Simulation summary

Calculations on a single Ti adatom on bare TiN(111), ending in Ti (unreacted with the surface) with PBEsol (remark: the same calculation in r2SCAN+rVV10 missed its lab check; the slab's magnetism may be an artefact) yield an E$_b$ = E$_{slab}$ + E$_{atom}$ − E$_{slab}$+atom of 4.95 eV.
With PBEsol, we obtain for a single Ir adatom on α-cristobalite SiO2(101) with 4.9 Si-CH3 per nm² (unreacted with the surface) (remark: the same calculation in r2SCAN+rVV10 missed its lab check; rests on an intact structure that is metastable against reacting with the surface) an E$_b$ = E$_{slab}$ + E$_{atom}$ − E$_{slab}$+atom of 0.54 eV.
Calculations on a single ruthenium adatom on the hydrogen-terminated (111) surface of silicon (one hydrogen atom per top-layer atom) (including any reaction with the surface) with r²SCAN+rVV10 (remark: this method missed its lab check; it reacts with the surface, and a lower structure may well be missing) yield an E$_b$ = E$_{slab}$ + E$_{atom}$ − E$_{slab}$+atom of 4.12 eV.
Calculations on an isolated Co atom on Ru(0001) precovered with 1 ML of fcc-site H (including any reaction with the surface) with r²SCAN+rVV10 (remark: this method missed its lab check; it reacts with the surface, and a lower structure may well be missing) yield an E$_b$ = E$_{slab}$ + E$_{atom}$ − E$_{slab}$+atom of 3.16 eV.
Calculations on a single Mo adatom on bare cubic TaN(100), distorted (unreacted with the surface) with RPBE (remark: the same calculation in r2SCAN+rVV10 missed its lab check; rests on an intact structure that is metastable against reacting with the surface; a soft, vacancy-free slab, unlike the real crystal) yield an E$_b$ = E$_{slab}$ + E$_{atom}$ − E$_{slab}$+atom of 2.61 eV.
With PBEsol, we obtain for a single Mn adatom on monolayer h-BN (unreacted with the surface) (remark: the same calculation in r2SCAN+rVV10 missed its lab check) an E$_b$ = E$_{slab}$ + E$_{atom}$ − E$_{slab}$+atom of 0.08 eV.
With r²SCAN+rVV10, we obtain for a single Al adatom on uncoated MgO(100) (unreacted with the surface) (remark: this method missed its lab check) an E$_b$ = E$_{slab}$ + E$_{atom}$ − E$_{slab}$+atom of 1.47 eV.